Computed values

RbK₂BiBr₆ (R3) | r2SCAN shifted to the HSE06 gap + spin-orbit coupling | long-wavelength limit of the optical refractive index n∞: 1.85 | high-frequency dielectric constant: 3.42 | real part of the complex refractive index at 589 nm: 1.95 | long-wavelength birefringence: 0.004 | Δn at 589 nm: 0.003 | Abbe coefficient: 10
Na₂CaNpF₈ (I4̄m2) | r2SCAN shifted to the HSE06 gap | long-wavelength limit of the optical refractive index n∞: 1.48 | high-frequency dielectric constant: 2.20 | real part of the complex refractive index at 589 nm: 1.49 | long-wavelength birefringence: 0.006 | Δn at 589 nm: 0.006 | Abbe coefficient: 81
Cs₂SrPa₂S₇ (I4/mmm) | r2SCAN+rVV10 shifted to the HSE06 gap | long-wavelength limit of the optical refractive index n∞: 2.36 | high-frequency dielectric constant: 5.59 | real part of the complex refractive index at 589 nm: 2.65 | long-wavelength birefringence: 0.071 | Δn at 589 nm: 0.022 | optical absorption edge at 1 μm⁻¹ (direct transitions only): 2.53 eV
SrMg₂TcN₄ (Pmn2₁) | r2SCAN shifted to the HSE06 gap | long-wavelength limit of the optical refractive index n∞: 2.54 | high-frequency dielectric constant: 6.48 | real part of the complex refractive index at 589 nm: 2.06 | long-wavelength birefringence: 0.099 | Δn at 589 nm: 0.383 | optical absorption edge at 1 μm⁻¹ (direct transitions only): 1.40 eV
Ca6MnN5 (P63/mcm) | r2SCAN shifted to the HSE06 gap | long-wavelength limit of the optical refractive index n∞: 2.30 | high-frequency dielectric constant: 5.27 | real part of the complex refractive index at 589 nm: 2.49 | long-wavelength birefringence: 0.031 | Δn at 589 nm: 0.146 | optical absorption edge at 1 μm⁻¹ (direct transitions only): 2.58 eV
ordered Ba₀.₈Ca₀.₂ZrO₃ (P4/m) | r2SCAN shifted to the HSE06 gap | long-wavelength limit of the optical refractive index n∞: 2.02 | high-frequency dielectric constant: 4.09 | real part of the complex refractive index at 589 nm: 2.06 | long-wavelength birefringence: 0.001 | Δn at 589 nm: 0.001 | Abbe coefficient: 36
C₅H₅N₅O (P2₁/c) | r2SCAN+rVV10 shifted to the HSE06 gap | long-wavelength limit of the optical refractive index n∞: 1.83 | high-frequency dielectric constant: 3.34 | real part of the complex refractive index at 589 nm: 1.88 | long-wavelength birefringence: 0.092 | Δn at 589 nm: 0.087 | Abbe coefficient: 21
cubic double perovskite Ba₂LuOsO₆ | r2SCAN shifted to the HSE06 gap | long-wavelength limit of the optical refractive index n∞: 2.24 | high-frequency dielectric constant: 5.01 | real part of the complex refractive index at 589 nm: 2.40 | optical absorption edge at 1 μm⁻¹ (direct transitions only): 2.79 eV | theoretical absorption onset energy minus bandgap: 0.89 eV | optical absorption edge at 10 μm⁻¹ (direct transitions only): 2.88 eV
TlV₅S₈ (Cm) | r2SCAN shifted to the HSE06 gap | long-wavelength limit of the optical refractive index n∞: 3.43 | high-frequency dielectric constant: 11.8 | real part of the complex refractive index at 589 nm: 3.38 | long-wavelength birefringence: 0.276 | Δn at 589 nm: 0.659 | optical absorption edge at 1 μm⁻¹ (direct transitions only): 1.48 eV
LuZnPO (R3̄m) | r2SCAN shifted to the HSE06 gap | long-wavelength limit of the optical refractive index n∞: 2.80 | high-frequency dielectric constant: 7.83 | real part of the complex refractive index at 589 nm: 3.02 | long-wavelength birefringence: 0.048 | Δn at 589 nm: 0.049 | optical absorption edge at 1 μm⁻¹ (direct transitions only): 2.79 eV
YAlCO (R3̄m) | r2SCAN shifted to the HSE06 gap | long-wavelength limit of the optical refractive index n∞: 2.66 | high-frequency dielectric constant: 7.06 | real part of the complex refractive index at 589 nm: 3.18 | long-wavelength birefringence: 0.203 | Δn at 589 nm: 0.448 | optical absorption edge at 1 μm⁻¹ (direct transitions only): 1.97 eV
WH₂Br₆ (C2/c) | r2SCAN+U+rVV10 shifted to the HSE06 gap | long-wavelength limit of the optical refractive index n∞: 2.08 | high-frequency dielectric constant: 4.31 | real part of the complex refractive index at 589 nm: 2.28 | long-wavelength birefringence: 0.201 | Δn at 589 nm: 0.375 | optical absorption edge at 1 μm⁻¹ (direct transitions only): 1.91 eV
C₅H₅NICl (P2₁/m) | r2SCAN+rVV10 shifted to the HSE06 gap | long-wavelength limit of the optical refractive index n∞: 1.88 | high-frequency dielectric constant: 3.54 | real part of the complex refractive index at 589 nm: 1.97 | long-wavelength birefringence: 0.324 | Δn at 589 nm: 0.366 | Abbe coefficient: 10
Ta2Ir2AlSb (I-42d) | r2SCAN shifted to the HSE06 gap | long-wavelength limit of the optical refractive index n∞: 3.95 | high-frequency dielectric constant: 15.6 | real part of the complex refractive index at 589 nm: 4.92 | long-wavelength birefringence: 0.002 | Δn at 589 nm: 0.199 | optical absorption edge at 1 μm⁻¹ (direct transitions only): 1.62 eV
Cs₂NaCoF₆ (C2/m) | r2SCAN+U shifted to the HSE06 gap | long-wavelength limit of the optical refractive index n∞: 1.54 | high-frequency dielectric constant: 2.36 | real part of the complex refractive index at 589 nm: 1.55 | long-wavelength birefringence: 0.008 | Δn at 589 nm: 0.009 | Abbe coefficient: 46
CsYMnSe₃ (Cmcm) | r2SCAN+rVV10 shifted to the HSE06 gap | long-wavelength limit of the optical refractive index n∞: 2.26 | high-frequency dielectric constant: 5.10 | real part of the complex refractive index at 589 nm: 2.40 | long-wavelength birefringence: 0.168 | Δn at 589 nm: 0.241 | Abbe coefficient: 11
C₁₀H₆N₆O₃ (P1̄) | r2SCAN+rVV10 shifted to the HSE06 gap | long-wavelength limit of the optical refractive index n∞: 1.86 | high-frequency dielectric constant: 3.48 | real part of the complex refractive index at 589 nm: 1.94 | long-wavelength birefringence: 0.592 | Δn at 589 nm: 0.687 | Abbe coefficient: 14
Tl2BaTa2O7 (I4/mmm) | r2SCAN shifted to the HSE06 gap | long-wavelength limit of the optical refractive index n∞: 2.23 | high-frequency dielectric constant: 4.96 | real part of the complex refractive index at 589 nm: 2.30 | long-wavelength birefringence: 0.015 | Δn at 589 nm: 0.007 | Abbe coefficient: 22
demicheleite-(Br) (BiSBr) (Pnma) | r2SCAN+rVV10 shifted to the HSE06 gap | long-wavelength limit of the optical refractive index n∞: 2.80 | high-frequency dielectric constant: 7.82 | real part of the complex refractive index at 589 nm: 3.06 | long-wavelength birefringence: 0.248 | Δn at 589 nm: 0.320 | Abbe coefficient: 8.2
FrRbAt₂ (R3̄m) | r2SCAN+rVV10 shifted to the HSE06 gap | long-wavelength limit of the optical refractive index n∞: 1.79 | high-frequency dielectric constant: 3.21 | real part of the complex refractive index at 589 nm: 1.85 | long-wavelength birefringence: 0.005 | Δn at 589 nm: 0.007 | Abbe coefficient: 20
Mg3Cr2Si3O12 (Ia-3d) | r2SCAN+U shifted to the HSE06 gap | long-wavelength limit of the optical refractive index n∞: 1.78 | high-frequency dielectric constant: 3.18 | real part of the complex refractive index at 589 nm: 1.80 | Abbe coefficient: 56 | optical absorption edge at 1 μm⁻¹ (direct transitions only): 5.69 eV | theoretical absorption onset energy minus bandgap: 0.10 eV
HgCdZnF₆ (P3̄1c) | r2SCAN shifted to the HSE06 gap | long-wavelength limit of the optical refractive index n∞: 1.60 | high-frequency dielectric constant: 2.57 | real part of the complex refractive index at 589 nm: 1.62 | long-wavelength birefringence: 0.043 | Δn at 589 nm: 0.046 | Abbe coefficient: 46
LiTiP₂O₇ (P2₁) | r2SCAN+U shifted to the HSE06 gap | long-wavelength limit of the optical refractive index n∞: 1.64 | high-frequency dielectric constant: 2.70 | real part of the complex refractive index at 589 nm: 1.66 | long-wavelength birefringence: 0.029 | Δn at 589 nm: 0.032 | Abbe coefficient: 49
CsRbGeOS₂ (C2/m) | r2SCAN+rVV10 shifted to the HSE06 gap | long-wavelength limit of the optical refractive index n∞: 1.83 | high-frequency dielectric constant: 3.34 | real part of the complex refractive index at 589 nm: 1.87 | long-wavelength birefringence: 0.191 | Δn at 589 nm: 0.220 | Abbe coefficient: 26